Computed values

Zn3Se2S [Pm]; r²SCAN; hole conductivity effective mass (directional harmonic mean): 0.369 m_e